Calculated properties

Compound; Symmetry; System; Functional; Remark; Energy relative to the P63mc order [meV/atom]
VCrGaC; P3m1; P3m1 order with 33% unlike pairs; OFR2; doubtful: it includes the strain energy of another functional's geometry; 1.159
SrCaNI; P-6m2; P3m1 order with 0% unlike pairs; DFT (PBEsol); -; 0.876
hexagonal Al3 Pt1 Ta1 Ti1; P-6m2, no. 187; -; EAM (force field); doubtful: it relaxed to a cell whose proportions differ from the given one's by over 8%; -9.396
trigonal ordered Hf₀.₅Ti₀.₅As₀.₅Sb₀.₅; P3m1, no. 156; P3m1 configuration, 12% heteroatomic pairs; HSE12; doubtful: it includes the strain energy of another functional's geometry; -50.75